{"formula": "MgBeBN", "sg": "P6_3/mmc", "xc": "DFT-r2SCAN", "crystal density [g/cm³]": 2.89, "E_compound − E_competing phases [meV atom⁻¹]": 41, "cohesion energy [eV/atom]": 4.91, "total DOS at the Fermi energy [per eV per atom]": 0.08}
{"formula": "V4P3N", "sg": "P63/mmc", "xc": "DFT-r2SCAN", "crystal density [g/cm³]": 5.37, "E_compound − E_competing phases [meV atom⁻¹]": 75, "cohesion energy [eV/atom]": 5.16, "total DOS at the Fermi energy [per eV per atom]": 0.45}
{"formula": "V2Be3Zn", "sg": "P63/mmc", "xc": "DFT-PBEsol", "crystal density [g/cm³]": 5.20, "E_compound − E_competing phases [meV atom⁻¹]": 26, "total DOS at the Fermi energy [per eV per atom]": 0.60}
{"formula": "Pd5Cu2In2", "sg": "P4/mmm", "xc": "DFT-r2SCAN", "crystal density [g/cm³]": 10.77, "E_compound − E_competing phases [meV atom⁻¹]": 35, "cohesion energy [eV/atom]": 4.07, "total DOS at the Fermi energy [per eV per atom]": 0.27}
{"formula": "Li2CuO3", "sg": "C2/m", "xc": "r²SCAN+U+rVV10", "crystal density [g/cm³]": 4.23, "E_compound − E_competing phases [meV atom⁻¹]": 88, "total DOS at the Fermi energy [per eV per atom]": 0.31}
{"formula": "NaFePO4", "sg": "Pna21", "experiment": "NaFePO4 (maricite, Pnma): density = 3.66 g/cm³ (measured specific gravity, natural mineral)", "xc": "r²SCAN+U", "crystal density [g/cm³]": 2.90, "E_compound − E_competing phases [meV atom⁻¹]": 41}
{"formula": "SrMg3GeN4", "sg": "P4_2/m", "xc": "DFT-r2SCAN", "crystal density [g/cm³]": 4.10, "E_compound − E_competing phases [meV atom⁻¹]": 7, "cohesion energy [eV/atom]": 4.22}
{"formula": "ZrSnO4", "sg": "Pmn2_1", "xc": "DFT-r2SCAN", "crystal density [g/cm³]": 6.06, "E_compound − E_competing phases [meV atom⁻¹]": 39, "cohesion energy [eV/atom]": 6.15}
{"formula": "Y3RuO6", "sg": "R-3", "xc": "DFT-r2SCAN", "crystal density [g/cm³]": 5.92, "cohesion energy [eV/atom]": 6.71}
{"formula": "Ti2MnNi3Sb3", "sg": "C2", "xc": "DFT-r2SCAN", "crystal density [g/cm³]": 7.41, "E_compound − E_competing phases [meV atom⁻¹]": 12, "cohesion energy [eV/atom]": 4.34, "total DOS at the Fermi energy [per eV per atom]": 0.50}
{"formula": "LaTh3C2As2", "sg": "R-3m", "xc": "DFT-PBEsol", "crystal density [g/cm³]": 9.23, "E_compound − E_competing phases [meV atom⁻¹]": 73, "total DOS at the Fermi energy [per eV per atom]": 0.27}
{"formula": "Sr2RuC18H18Br6", "sg": "P-1", "xc": "r²SCAN+rVV10", "crystal density [g/cm³]": 3.03, "E_compound − E_competing phases [meV atom⁻¹]": 68, "cohesion energy [eV/atom]": 4.86}
{"formula": "MgAgSb", "sg": "F-43m", "xc": "DFT-r2SCAN", "crystal density [g/cm³]": 5.71, "E_compound − E_competing phases [meV atom⁻¹]": 35, "cohesion energy [eV/atom]": 2.63}
{"formula": "AlSiAs", "sg": "Pmn2_1", "xc": "DFT-r2SCAN", "crystal density [g/cm³]": 3.27, "E_compound − E_competing phases [meV atom⁻¹]": 38, "cohesion energy [eV/atom]": 4.09}
{"formula": "La2Ge3Te5Se5", "sg": "Pmn2_1", "xc": "vdW-DF3-opt2", "crystal density [g/cm³]": 6.11, "E_compound − E_competing phases [meV atom⁻¹]": 40, "total DOS at the Fermi energy [per eV per atom]": 0.16}
{"formula": "BaCr2VO6", "sg": "Cmcm", "xc": "r²SCAN+U", "crystal density [g/cm³]": 4.64, "E_compound − E_competing phases [meV atom⁻¹]": 60}
{"formula": "Ba5BiC6H6TeIF10", "sg": "P3", "xc": "rev-vdW-DF2", "crystal density [g/cm³]": 4.68}
{"formula": "BeB4S7", "sg": "Cc", "xc": "DFT-r2SCAN", "crystal density [g/cm³]": 2.68, "cohesion energy [eV/atom]": 4.65}
{"formula": "zinc germanium arsenide (ZnGeAs2)", "sg": "P-4m2", "experiment": "ZnGeAs2 (chalcopyrite, I-42d): density = 5.32 g/cm³", "xc": "r²SCAN+rVV10", "crystal density [g/cm³]": 5.37, "E_compound − E_competing phases [meV atom⁻¹]": 27, "cohesion energy [eV/atom]": 3.16, "total DOS at the Fermi energy [per eV per atom]": 0.02}
{"formula": "LiIr2SnGe2", "sg": "P6_3/mmc", "xc": "DFT-PBEsol", "crystal density [g/cm³]": 11.59, "E_compound − E_competing phases [meV atom⁻¹]": 9, "total DOS at the Fermi energy [per eV per atom]": 0.28}
{"formula": "Cs4PrDy2BiS8", "sg": "C2/m", "xc": "DFT-r2SCAN", "crystal density [g/cm³]": 5.03, "E_compound − E_competing phases [meV atom⁻¹]": 4}
{"formula": "Y2Si7O2", "sg": "R-3m", "xc": "DFT-r2SCAN", "crystal density [g/cm³]": 3.32, "E_compound − E_competing phases [meV atom⁻¹]": 39, "cohesion energy [eV/atom]": 5.49}
{"formula": "Cs5NiO2(O2)2", "sg": "P-1", "xc": "r²SCAN+U", "crystal density [g/cm³]": 4.56, "E_compound − E_competing phases [meV atom⁻¹]": 12}
{"formula": "ordered K1.5Na0.5MgSiO4", "sg": "Pc", "xc": "r²SCAN+rVV10", "crystal density [g/cm³]": 2.83, "E_compound − E_competing phases [meV atom⁻¹]": 2, "cohesion energy [eV/atom]": 5.20}